formula & space group & system & functional & theoretical VBM–CBM gap [eV] \\
\hline
hexagonal La$_{3}$TiO$_{6}$ & P$\bar{6}$2m, #189 & - & GGA-PBEsol & 0.00 \\
monoclinic SnPtS$_{2}$Se$_{2}$ & C2/m, #12 & 2D slab, thickness 1 layer & HSE06@PBE & 1.45 \\